amorphous InGaZnO4 of low density (4.75 g/cm³), Ga atom (neighbours O at 1.80, 1.83 and 1.89 Å; H at 1.57 Å; nearest metal Zn at 2.72 Å; 1.57 Å from the defect) at an O vacancy holding two H (charge 0; as two H on metals; the missing O was bonded to 2 In and 1 Ga; nearest metals Ga at 1.9 Å, In at 2.3 Å, In at 2.3 Å, In at 3.5 Å and Zn at 4.0 Å) / HSE06 on r2SCAN geometries (remark: such values missed their lab check; a learned potential made the glass) / ⁷¹Ga C_Q: 23.6 MHz / quadrupolar asymmetry parameter η_Q: 0.42